Simulation summary

Compound  Space group  Theory  Remark  Formation energy from the elements [eV atom⁻¹]  expt.
Sn2Te5  C2/m  BEEF-vdW  -  -0.11  -
MoTiGeC3  P3m1  HSE06  -  0.23  -
Ag3Fr2I2Br3  C2/m  HSE06  -  -1.04  -
CuAlRu2  R-3m  PET-OMat-S (machine-learned potential)  -  -0.02  -
LaCaBa10  I4/mmm  PET-MAD-S 1.6 (machine-learned potential)  -  0.06  -
In2Cu2Sr  I4/mmm  HSE06  -  -0.23  -
TiZr2S3Se3  P3m1  SCAN  doubtful: it includes the strain energy of another functional's geometry  -1.55  -
Ti2S2SeTe  P3m1  LDA  -  -1.19  -
Sn2Ge3S2Te3  Cm  AM05  doubtful: it includes the strain energy of another functional's geometry  -0.18  -
WZr4HfN6  P3m1  r²SCAN+SOC  -  -1.54  -
Ga2InAlAs3Sb  Amm2  r²SCAN+SOC  -  -0.36  -
cotunnite-type CaCl2  -  WC  -  -2.72  CaCl2 (hydrophilite, Pnnm): formation enthalpy -795.8 kJ/mol (298.15 K)
SnPt2Rh  P4/mmm  LDA  -  -0.40  -
Ti2YS  R3m  SevenNet-l3i5 (machine-learned potential)  -  -0.71  -
Sc2LaSi6  P6/mmm  OFR2  -  -0.43  -
InCuAg2  I4/mmm  r2SCAN  -  0.03  -